r2SCAN+rVV10 predicts that CsBe4AsP2 (space group P4/mmm) has a D_calc of 3.63 g/cm^3 and a cohesive energy of the solid of 3.73 eV per atom.